First-principles data

[GW (G₀W₀@PBEsol)] wurtzite MgTe, (10-10) biaxial strain, ε = -3%: calculated VBM–CBM gap = 3.49 eV; vs experimental value: unstrained MgTe (β, wurtzite, P63mc): band gap 3.49 eV (direct)